Simulation summary

Crystal  Symmetry  Case  Method  Result
ordered W0.5Mo0.5O3  Pmc2_1, #26  atomically thin sheet, 1L nanosheet  rVV10  mean NN distance 1.791 angstrom; distance between the outermost atomic planes 6.444 angstrom; length of lattice vector a 3.733 angstrom; cell length b 3.855 angstrom
rock-salt ZnO  Fm-3m  H substituting for O, 6.25% H  DFT (PBEsol)  length of lattice vector a 4.282 angstrom; average distance from the dopant site to its 6 nearest neighbors 2.171 angstrom; relative change in volume per atom 1.183 %
CuPt-ordered Ga2PAs  R3m  (11-20) surface, 6.0 Å film  DFT (PBEsol)  surface energy per unit area 0.85 J/m^2
GeSi2  C2/c, #15  (0 0 1) face, H-passivated thin film, t = 16.2 Å  DFT (PBE)  slab thickness between the outermost non-H nuclei 13.70 angstrom; d_min (non-H atoms only) 2.352 angstrom